With HSE, we obtain for tetragonal Ir4NiAu (space group P4/mmm) a lowest q = 0 optical phonon frequency ν_opt (minus sign if imaginary) of 59.25 cm^-1.
With PET-MAD-S 1.6 (machine-learned potential), we obtain for tetragonal WZnAl2 (space group I-4m2) (at 10 GPa) a lowest q = 0 optical phonon frequency ν_opt (minus sign if imaginary) of 162.7 cm^-1.
With r²SCAN, we obtain for monoclinic Sr2SnPbSi (space group Pm) a lowest q = 0 optical phonon frequency ν_opt (minus sign if imaginary) of 52.64 cm^-1.
Calculations on orthorhombic SrCd2O3 (space group Cmmm) (on the lattice of SrCu2O3) with r²SCAN yield a lowest q = 0 optical phonon frequency ν_opt (minus sign if imaginary) of -415.2 cm^-1.
With PET-OMAD-S (machine-learned potential), we obtain for MgCu2Zn (space group Fm-3m) a lowest q = 0 optical phonon frequency ν_opt (minus sign if imaginary) of 114.0 cm^-1.
With DFT-LDA, we obtain for SnGe5 (space group P3m1) (at 6 GPa) a lowest q = 0 optical phonon frequency ν_opt (minus sign if imaginary) of 43.85 cm^-1.
Calculations on tetragonal Cr4Ru (space group I4/m) (-2% biaxial strain in the (001) plane) with PET-OMAD-S (machine-learned potential) yield a lowest q = 0 optical phonon frequency ν_opt (minus sign if imaginary) of 164.5 cm^-1.
With DFT-LDA, we obtain for cubic MgScPtAu (space group F-43m) a lowest q = 0 optical phonon frequency ν_opt (minus sign if imaginary) of 72.25 cm^-1.
Calculations on tetragonal La2Co2GeSi (space group P4mm) with MACE-MPA-0 (machine-learned potential) yield a lowest q = 0 optical phonon frequency ν_opt (minus sign if imaginary) of 82.69 cm^-1.
Calculations on Hf2In2N (space group R-3m) (at 8 GPa) with r²SCAN yield a lowest q = 0 optical phonon frequency ν_opt (minus sign if imaginary) of 58.72 cm^-1.
Calculations on trigonal Rb2LaScS4 (space group P-3m1) with r²SCAN yield a lowest q = 0 optical phonon frequency ν_opt (minus sign if imaginary) of 46.95 cm^-1, an ε_∞ (isotropic average) of 4.747, a static refractive index n(0) averaged over directions of 2.179 and a n_e − n_o of -0.279.
Calculations on rhombohedral FrYSe2 (space group R-3m) (-0.8% uniaxial strain along [11-20]) with HSE yield a lowest q = 0 optical phonon frequency ν_opt (minus sign if imaginary) of 46.27 cm^-1.
Calculations on tetragonal Ta5Pt2 (space group I4/mmm) with r²SCAN yield a lowest q = 0 optical phonon frequency ν_opt (minus sign if imaginary) of 65.79 cm^-1.
With HSE06+D3(BJ), we obtain for monoclinic CuC4N2H4Cl2 (space group C2/m) (at 6 GPa) a lowest q = 0 optical phonon frequency ν_opt (minus sign if imaginary) of 126.2 cm^-1.
Calculations on cubic Cs2TiTeO6 (space group Fm-3m) with GGA-PBEsol yield a lowest q = 0 optical phonon frequency ν_opt (minus sign if imaginary) of -134.1 cm^-1, an onset energy of strong light absorption (abs. coeff. 10/μm) of 1.908 eV, a spectral reflectance at 589 nm of 27.20 %, an extinction coefficient κ (λ = 589 nm) of 0.601 and a n_e − n_o of 0.000.
With GGA-PBEsol, we obtain for orthorhombic Mg3S2Se (space group Immm) a lowest q = 0 optical phonon frequency ν_opt (minus sign if imaginary) of 121.3 cm^-1, a lattice thermal conductivity at 300 K, averaged over x, y and z of 7.112 W/(m K) and an orientation-averaged phonon thermal conductivity at 300 K for isotopically pure material of 7.270 W/(m K).